compound, space group, case, theory, remark, result
Br₃SnTl, "R3̄, rhombohedral", -, rVV10, -, hole eff. mass (directional harmonic avg.) 0.685 m_0; VRH shear modulus G 1.20 GPa; Young's modulus E in the Hill approximation 3.49 GPa; C11 21.23 GPa; C12 20.30 GPa
Nb8Sn, Fmmm, -, DFT-PBEsol, -, compression modulus 178 GPa
C₃Si₂, "I4̄m2, tetragonal", -, SCAN, -, volume per atom 9.4 A^3/atom
CoCu5, P4/mmm, on the lattice of CoPt5, DFT-HSE06, without LO-TO splitting, maximum zone-center phonon frequency (no LO-TO splitting) 143 cm^-1
C₃Mo₂Nb₃Ti, "P3m1, trigonal", -, DFT-PBEsol, -, N(E) within ~0.2 eV of EF 0.525 states/eV per atom
Ga3BP3Bi, Amm2, -, rev-vdW-DF2, -, volume per atom 20.6 A^3/atom
Fe3Ir4Ga, P4/mmm, -, optB88-vdW, doubtful: it includes the strain energy of another functional's geometry, formation energy -0.06 eV per atom
Na2LaTlI6, R3, at 2 GPa, DFT-PBEsol, without LO-TO splitting, maximum zone-center phonon frequency (no LO-TO splitting) 177 cm^-1